α-cristobalite SiO2(101) with 4.9 single silanols per nm², reaction Al-O-H* + InMe3 → Al-O-InMe2* + CH4 (next cycle's ligand exchange; following O-H* + AlMe3 → O-AlMe2* + CH4 and then O-AlMe2* + H2O → O-AlMe(OH)* + CH4 and then O-AlMe(OH)* + H2O → O-Al(OH)2* + CH4; the grafted Al is bonded to one O and one OH of the surface), 1.63 nm² cell by r2SCAN+rVV10 (remark: the reference surface relaxed to a lower form; the starting fragment isn't quite the equation's) → ε_HOMO of the starting slab relative to the vacuum level -7.57 eV, position of the initial slab's lowest empty electronic state relative to E_vac -1.36 eV, change in outward electric dipole moment per cell on forming the activated complex from the unreacted surface 0.19 e Å
Ge(111) with a monolayer of H (one on each outermost Ge atom), etch step (*Ge)SiH(OH)2 + HF(g) → *GeH + SiHF(OH)2(g) (HF breaking the last Si-Ge back bond), lateral cell size: 1.25 nm² by r2SCAN+rVV10 (remark: its k-points omit Γ, so the gap may be too wide) → position of the slab's highest filled level prior to reaction, with the vacuum level set to zero -5.02 eV, lowest unoccupied orbital energy of the initial slab on the absolute vacuum scale -3.53 eV, slab HOMO energy vs. vacuum after reaction, with any gas-phase product removed -4.69 eV